Simulation summary

C on Si's site near the interface of SiO2 on the polar faces of 4H-SiC (2.1 Å into the amorphous SiO2 from interface 1, the Si face, (0001), of 4H-SiC against SiO2, at a site bonded to 4 O) was studied in TASK (remark: one site in one model; one charge is only metastable; includes a wider rearrangement of the stack; the same calculation in HSE06 missed its lab check), where its (+1/0) charge transition level above the VBM of 4H-SiC equals -1.87 eV.
The reaction Ti-O + NH3 → Ti-NH2 + H-O of one molecule with one Ti-O bond in vitreous TiSi₂O₆ (in the pre-reactive complex for attack at Ti in 5-fold O coordination, at a typical 1.79 Å bond to a leaving O that links 2 Ti at an angle of 120°) was studied in r²SCAN+rVV10 (remark: a learned potential made the glass; other bonds change too), where its Ti–O distance (attacked atom to leaving atom) equals 1.84 Å, its separation between the Ti under attack and the incoming molecule's N equals 2.25 Å, its distance between the N of the molecule and the transferred H equals 1.02 Å and its interatomic distance between the departing O and the migrating H equals 2.42 Å.
Within r²SCAN+rVV10, antipolar orthorhombic (Pbca) ZrO2 with N on 3.12% of the anion sites and F on 3.12% of the anion sites (stress-free, Zr32O60N2F2 cell) is found to have a mean Bader net atomic charge on zirconium of 2.68 e, a mean Bader net atomic charge on oxygen of -1.35 e, a mean Bader net atomic charge on nitrogen of -1.66 e and a mean Bader net atomic charge on fluorine of -0.82 e.
H loss from cyclo[C(CH₂CH₃)CH(O)CHCHCH]* to the surface, giving cyclo[C(CHCH₃)CH(O)CHCHCH]* + H*, on Rh(100) was studied in harmonic transition-state theory on r²SCAN+rVV10//rev-vdW-DF2 (remark: the same calculation in rev-vdW-DF2 missed its lab check on barriers), where its log₁₀ of the forward rate constant kf (s⁻¹) at 200 °C equals 9.2, its log₁₀ of the forward rate constant kf (s⁻¹) at 300 °C equals 9.9, its log₁₀ of the forward rate constant kf (s⁻¹) at 400 °C equals 10.3 and its log10 of the reverse rate coefficient in s⁻¹ per surface site at 300 °C, for unit coverages of the reacting species equals 6.8.
Cleavage along a (111) plane doped with Y at Ir sites in iridium (Fm3̄m) (Y in the uncleaved crystal, Y areal density 3.91 nm⁻², i.e. 1 per 4 primitive 2D cells, uncharged cell, interlayer spacing 2.22 Å at the cut) was studied in DFT (r2SCAN), where its QTAIM atomic charge q(Y) equals 1.62 e, its nearest Y–Ir separation equals 2.718 Å and its elongation along the sheet normal equals 0.20 Å.
Within harmonic transition-state theory on RPBE//rev-vdW-DF2, the elementary step RuO₄(ads) → RuO₃(ads) + O(ads) on CsCl-structured RuSi(110) terminated by both Ru and Si, at N(CH₃)₂ precoverage of 4.1 nm⁻² (surface cell area 0.97 nm²) (remark: the surface itself rearranges; the layer rearranges into a higher form than its reference, and a lower one may exist; only an estimate, as no saddle converged; may be too fast, as any rise to the separated fragments isn't counted) is found to have a log10 of the reactive sticking coefficient at 300 °C, neglecting site blocking by the layer of -0.1.
A Ga atom (bonded to 4 O at 1.84 to 1.86 Å) in amorphous Ga-Zn oxide (Ga:Zn = 1:1) (defect-free, quenched sample 6) was studied in LAK on r²SCAN geometries (remark: such values missed their lab check; a learned potential made the glass), where its ⁷¹Ga quadrupole coupling C_Q (eQV_zz/h) equals 13.0 MHz.
An O atom (bonded to 3 In and 1 Zn at 1.90 to 2.52 Å) in a-In–Ga–Zn–O with cation ratio In:Ga:Zn = 1:1:2 (no defects, quench #8) was studied in LAK on r²SCAN geometries (remark: such values missed their lab check; a learned potential made the glass), where its NQCC C_Q for ¹⁷O equals -1.95 MHz.